{"compound": "α-Al2O3", "space_group": "#167", "system": "Si_Al–Zr_Al pair", "method": "HSE06", "(0/2+) defect level above the top of the valence band [eV]": 5.40, "(0/2+) defect level below the bottom of the conduction band [eV]": 2.70, "(2-/0) defect level above the top of the valence band [eV]": 7.37, "(2-/0) defect level below the bottom of the conduction band [eV]": 0.73}
{"compound": "NbS2I2", "space_group": "C2/m", "method": "r2SCAN+rVV10", "S–S nearest-neighbor distance [Å]": 2.02, "nearest-neighbour Nb–S distance [Å]": 2.48, "nearest-neighbour Nb–I distance [Å]": 2.96}
{"compound": "InAl3Sb4", "space_group": "#215", "system": "(100) face, outermost layer In (out of InAl), subsurface 2 Sb, from the bulk band edges", "method": "HSE06", "CBM depth below vacuum [eV]": 3.19}
{"compound": "LaBiO4", "space_group": "#15", "system": "v_O defect, 8f lattice site located at 0.16, 0.29, 0.66", "method": "r2SCAN with HSE06 band edges", "remark": "further charges may be stable", "ZPL (h⁺ capture at q = +1) [eV]": 1.28, "dFC (hole capture, initial charge state +1) [eV]": 0.81, "⟨ħω⟩ (h⁺ capture, initial q = +1) [meV]": 37, "lower limit on the Huang–Rhys factor for hole capture by a center of charge +1": 21.9, "classical energy barrier for hole capture by multiphonon emission at charge +1 [eV]": 0.07}
{"compound": "monoclinic Ga2O3", "system": "F_O–N_O pair", "method": "HSE06", "remark": "F_O–N_O(+4) may not be converged", "pairing energy (positive = bound) for F_O^{+} + N_O^{3+} → (F_O–N_O)^{4+} [eV]": -1.15}
{"compound": "Cd4SeS3", "space_group": "#31", "system": "Fe_Cd defect, Wyckoff site 4b, x = 0.24, y = 0.66, z = 0.98", "method": "r2SCAN+rVV10 with HSE06 band edges", "emission bandwidth at room temperature for hole capture by a center of charge 0 [eV]": 0.28}
{"compound": "Sr2AlGeP", "space_group": "#11", "system": "O_P defect, at the defect's most favorable μ limit", "method": "r2SCAN+rVV10 with HSE06 band edges", "formation energy in the +1 charge state with the Fermi level at the valence band maximum [eV]": 0.12, "formation energy in the 0 charge state with the Fermi level at the valence band maximum [eV]": 0.79}
{"compound": "BaNi2Al5", "space_group": "#71", "system": "(011) face, outermost layer Ba, subsurface Al and, on the other side, outermost layer Al, subsurface Ni", "method": "r2SCAN", "surface energy averaged over both terminations [J m-2]": 1.32, "half the trace of the mean surface stress tensor (tensile positive) [N/m]": 0.4}
{"compound": "Ba3Al4O9", "space_group": "#2", "system": "Cr_Al defect, Wyck. 2i, x/a = 0.26, y/b = 0.72, z/c = 0.43", "method": "r2SCAN with HSE06 band edges", "emission bandwidth at room temperature for hole capture by a center of charge 0 [eV]": 0.81}
{"compound": "c-Si", "system": "Ge_Si–In_Si pair", "method": "HSE06", "remark": "Ge_Si–In_Si(0) may not be converged; shallow levels aren't counted", "upper limit of the stable charge-state range [e]": 0}
{"compound": "BaMgAsF", "space_group": "#129", "system": "K_Ba defect, at the defect's most favorable μ limit", "method": "r2SCAN with HSE06 band edges", "formation energy in the 0 charge state with the Fermi level at the valence band maximum [eV]": 1.55, "formation energy in the -1 charge state with the Fermi level at the valence band maximum [eV]": 1.63}
{"compound": "LiInW2O8", "space_group": "#15", "system": "(010) face, outermost layer 4 O, subsurface In", "method": "r2SCAN", "displacement of surface oxygen atoms away from the middle of the slab [Å]": 0.03}
{"compound": "NaDySe2", "space_group": "R-3m", "system": "Mg on Na's site", "method": "r2SCAN+rVV10 with HSE06 band edges", "remark": "4f levels left out", "(0/+) defect level above the top of the valence band [eV]": 2.58, "donor ionization energy (0/+) [eV]": 0.04}
{"compound": "AuAsO4", "space_group": "#15", "system": "C_O defect, 8f lattice site located at 0.02, 0.23, 0.07", "method": "r2SCAN with HSE06 band edges", "remark": "further charges may be stable", "(0/2+) defect level above the top of the valence band [eV]": 0.76, "(0/2+) defect level below the bottom of the conduction band [eV]": 2.95}
{"compound": "Zn2VN3", "space_group": "#36", "system": "H_i defect, at the defect's most favorable μ limit", "method": "r2SCAN with HSE06 band edges", "formation energy in the +1 charge state with the Fermi level at the valence band maximum [eV]": -0.49, "formation energy in the 0 charge state with the Fermi level at the valence band maximum [eV]": 1.82, "formation energy in the -1 charge state with the Fermi level at the valence band maximum [eV]": 4.66}
{"compound": "Co3B", "space_group": "Pnma", "system": "dilute Sn solute", "method": "r2SCAN", "remark": "it replaces Co; with a chemical potential of 0.0 eV for the replaced atom", "solution energy E_sol (elemental solute reference) [eV]": 1.79}
{"compound": "CdPdF6", "space_group": "R-3", "system": "Cd vacancy", "method": "r2SCAN with HSE06 band edges", "remark": "further charges may be stable", "N_unpaired (q = 0)": 2, "N_unpaired (q = -1)": 1, "N_unpaired (q = -2)": 0.00}
{"compound": "scheelite-type KTcO4", "space_group": "I41/a", "system": "F on O's site", "method": "r2SCAN with HSE06 band edges", "(0/+) defect level above the top of the valence band [eV]": 3.01, "donor ionization energy (0/+) [eV]": 1.76}
{"compound": "MgCdSe2", "space_group": "#156", "system": "Li_Cd defect, at the defect's most favorable μ limit", "method": "r2SCAN+rVV10 with HSE06 band edges", "formation energy in the +1 charge state with the Fermi level at the valence band maximum [eV]": 1.06, "formation energy in the 0 charge state with the Fermi level at the valence band maximum [eV]": 1.07, "formation energy in the -1 charge state with the Fermi level at the valence band maximum [eV]": 1.49}
{"compound": "Al2S3", "space_group": "R-3c", "system": "(01-12) surface, ending in S over Al, from the bulk band edges", "method": "r2SCAN", "CBM depth below vacuum [eV]": 3.59}
{"compound": "Ba6Fe8S15", "space_group": "#87", "system": "(110) face, outermost layer half a layer of Ba2S, subsurface S", "method": "r2SCAN", "displacement of surface barium atoms away from the middle of the slab [Å]": -0.46, "displacement of surface sulfur atoms away from the middle of the slab [Å]": -0.22}
{"compound": "Cs2GeCl6", "space_group": "Fm-3m", "system": "Sb on Ge's site", "method": "HSE06", "(0/+) defect level above the top of the valence band [eV]": 2.01, "donor ionization energy (0/+) [eV]": 1.46, "acceptor ionization energy (-/0) [eV]": 2.71, "(-/0) defect level below the bottom of the conduction band [eV]": 0.76}
{"compound": "BaSF", "space_group": "C2/m", "system": "(111) surface, ending in SF over 2 Ba, from the bulk band edges", "method": "HSE06", "CBM depth below vacuum [eV]": 1.30}
{"compound": "RbCdCl3", "space_group": "#62", "system": "Rb_i defect, at the defect's most favorable μ limit", "method": "r2SCAN+rVV10 with HSE06 band edges", "remark": "further charges may be stable", "defect formation energy with EF halfway between the VBM and CBM [eV]": 2.00}
{"compound": "MnAlGa (Ga fraction 0.5)", "space_group": "#123", "system": "random alloy", "method": "r2SCAN", "alloy mixing energy E_mix [meV per atom]": -1.7, "interaction parameter of mixing Ω_mix [eV per shared site]": -0.014, "spin magnetisation per atom [Bohr magnetons per atom]": 0.00, "theoretical density [g/cm^3]": 6.13, "V/V_Vegard − 1 [%]": 0.0}
{"compound": "SmBS3", "space_group": "#33", "system": "(100) face, outermost layer half a layer of S, subsurface Sm, B, S, S, S, S, B, Sm and 2 S, from the bulk band edges", "method": "r2SCAN", "remark": "4f levels left out", "E_vac − E_VBM [eV]": 6.19}
{"compound": "SrSeO3", "space_group": "#11", "system": "H_i defect, at the defect's most favorable μ limit", "method": "r2SCAN with HSE06 band edges", "formation energy in the +1 charge state with the Fermi level at the valence band maximum [eV]": -1.15, "formation energy in the 0 charge state with the Fermi level at the valence band maximum [eV]": 2.19, "formation energy in the -1 charge state with the Fermi level at the valence band maximum [eV]": 5.17}
{"compound": "Hg2GeO4", "space_group": "#70", "system": "N_O defect", "method": "r2SCAN+rVV10 with HSE06 band edges", "N_unpaired (q = +1)": 2, "N_unpaired (q = 0)": 1, "N_unpaired (q = -1)": 0.00}
{"compound": "W3Se4S2", "space_group": "#187", "system": "v_S defect", "method": "r2SCAN+rVV10 with HSE06 band edges", "remark": "further charges may be stable; The perfect crystal gains by a distortion that a defect or a carrier set off in another calculation, so it is probably unstable at 0 K, and these numbers are for the undistorted form", "ZPL (h⁺ capture at q = -1) [eV]": 0.90, "dFC (hole capture, initial charge state -1) [eV]": 0.10, "⟨ħω⟩ (h⁺ capture, initial q = -1) [meV]": 22, "lower limit on the Huang–Rhys factor for hole capture by a center of charge -1": 4.3, "classical energy barrier for hole capture by multiphonon emission at charge -1 [eV]": 1.67, "Eem (radiative h⁺ capture, initial charge -1) [eV]": 0.80}
{"compound": "Ba2NCl", "space_group": "#166", "system": "(0001) face, outermost layer half a layer of Cl, subsurface Ba, from the bulk band edges", "method": "HSE06", "E_vac − E_VBM [eV]": 5.07}
{"compound": "pseudowollastonite (CaSiO3)", "space_group": "C2/c", "system": "interstitial Ca, in the growth that favours it most", "method": "r2SCAN with HSE06 band edges", "remark": "further charges may be stable", "formation energy in the +2 charge state with the Fermi level at the valence band maximum [eV]": -5.89}
{"compound": "Mg3CdTe4", "space_group": "#115", "system": "Te_i defect, at the defect's most favorable μ limit", "method": "r2SCAN+rVV10 with HSE06 band edges", "formation energy in the +2 charge state with the Fermi level at the valence band maximum [eV]": 0.81, "formation energy in the +1 charge state with the Fermi level at the valence band maximum [eV]": 1.02, "formation energy in the 0 charge state with the Fermi level at the valence band maximum [eV]": 1.39, "formation energy in the -1 charge state with the Fermi level at the valence band maximum [eV]": 4.44, "formation energy in the -2 charge state with the Fermi level at the valence band maximum [eV]": 7.09}